Computed values

- lead iron fluoride PbFe2F6 (P-31m): SevenNet-l3i5 (machine-learned potential) (remark: doubtful: it relaxed to a cell whose proportions differ from the given one's by over 8%) elastic tensor component C44 24.13 GPa, isotropic Poisson ratio (VRH) 0.371, polycrystalline longitudinal sound velocity 4.030 km s⁻¹, transverse sound velocity v_t of the polycrystalline aggregate 1.825 km s⁻¹, elastic-constant Debye temperature T_D 244.9 K
- sodium bismuth tungsten selenide NaBiW2Se8 (C2/m): r2SCAN meta-GGA E_f -0.3 eV atom⁻¹
- potassium silver platinum fluoride KAgPtF6 (P312): DFT (PBEsol) elastic tensor component C33 18.50 GPa, elastic tensor component C44 10.33 GPa, isotropic Poisson ratio (VRH) 0.344, polycrystalline longitudinal sound velocity 2.707 km s⁻¹, transverse sound velocity v_t of the polycrystalline aggregate 1.320 km s⁻¹, elastic-constant Debye temperature T_D 169.6 K
- tungsten(IV) sulfide (WS2) (R-3m): rVV10 E_f -0.6 eV atom⁻¹; vs experiment: WS2 (C7, P63/mmc): formation enthalpy = -259.4 kJ/mol (298.15 K)
- NiCu6Al7 intermetallic (P2/m): BEEF-vdW E_f -0.2 eV atom⁻¹
- scandium gallium aluminum oxide ScGaAl2O6 (P-3m1): SevenNet-l3i5+D3(BJ) (machine-learned potential) E_f -2.9 eV atom⁻¹
- CmS2 (P21/m), +1.6% [001] uniaxial strain, lateral dimensions fixed: MS1 largest on-site spin moment 6.749 μB
- LiAgAl2Se4 (I-4), on the lattice of LiAgGa2Se4: HSE06 hybrid DFT avg. NN distance r_NN 2.460 Å, mean distance d_avg of the 4 nearest atoms from the Al site 2.403 Å
- Al2B3N5 (I-4m2): AM05 (remark: doubtful: it includes the strain energy of another functional's geometry) E_f -1.2 eV atom⁻¹
- NbB4 (Immm): HSE06 hybrid DFT average volume per atom 9 Å3/atom
- Ba2C2I (C2/c): SevenNet-0 (machine-learned potential) (remark: doubtful: it relaxed to a cell whose proportions differ from the given one's by over 8%) E_f -0.8 eV atom⁻¹
- sodium gallium selenide NaGaSe2 (Ibam): rev-vdW-DF2 E_f -0.8 eV atom⁻¹